GGA-PBEsol run on Sr-Ag-Al compound SrAg₂Al₂ (space group #139), (100) face, 8.7 Å film (remark: doubtful) finished: density of states within about 0.2 eV of the Fermi level = 0.638 states/eV per atom
PET-MAD-S 1.6 (machine-learned potential) run on TiNbCAs (space group P-3m1) finished: shear modulus (Hill average) = 118.2 GPa, Young's modulus (Hill average) = 287.2 GPa, elastic constant C11 = 293.1 GPa, elastic constant C12 = 85.46 GPa, elastic constant C13 = 111.3 GPa, elastic constant C33 = 312.3 GPa
HSEsol run on Sr2In2O5 (space group C2/m) finished: calculated band gap = 2.97 eV
r²SCAN run on Br₄Cl₂Cs₂Po(101) surface (space group #139), 6.3 Å film finished: surface energy = 0.07 J/m²
r²SCAN run on Zr-Co-Al compound Zr₂Co₂Al (space group #127), (100) face, 13.7 Å film finished: mean distance to the nearest neighbour = 2.547 Å, distance between the film's outermost nuclei = 12.66 Å, shortest distance between two atoms = 2.467 Å
optB88-vdW run on ZrNi5As (space group P4/mmm), neutral Ni-on-Zr antisite, 28-atom cell, from the pure elements (remark: doubtful: it includes the strain energy of another functional's geometry) finished: formation energy = 1.82 eV
HSE run on lithium niobium oxide Li₈NbO₆ (space group #148), sulfur-on-oxygen substitution, 16.7% S (remark: doubtful: a missing or small moment may come from starting with too little spin, or none) finished: density of states within about 0.4 eV of the Fermi level = 0.169 states/eV per atom
r²SCAN run on Ag₂AuSe₄Si (space group #121), aluminum-on-silicon substitution, 1 in 4 finished: density of states within about 0.4 eV of the Fermi level = 0.495 states/eV per atom
GGA-PBEsol run on Zr-Fe compound ZrFe (space group #221), neutral vacant iron site, 32-atom cell (remark: doubtful) finished: net spin moment of the cell = 0.566 μB
GGA-PBEsol run on N₃O₂Ti₈(110) surface (space group #12), 10.1 Å film finished: surface energy = 2.23 J/m²
GGA-PBEsol run on gold tin antimonide Au₄Sn₂Sb (space group #11), silver-on-gold substitution (7-fold site), 1 in 16 finished: substitution energy = 0.37 eV
HSE run on V-W-Mo compound V₃W₃Mo (space group #2), rhenium-on-molybdenum substitution, 1 in 4 finished: density of states within about 0.4 eV of the Fermi level = 0.564 states/eV per atom
r2SCAN+D4 run on KTl (space group Cmce) finished: calculated widest gap near the Fermi level = 0.274 eV, calculated gap between filled and empty levels = 0.274 eV
GGA-PBEsol run on Ti-Mo-Cu compound Ti₂MoCu (space group #123) finished: formation energy = -0.15 eV per atom
r²SCAN run on Ti5TaRu6 (space group Immm) finished: formation energy = -0.79 eV per atom
r²SCAN run on BaGePdSi₂ (space group #107) finished: density of states within about 0.2 eV of the Fermi level = 0.345 states/eV per atom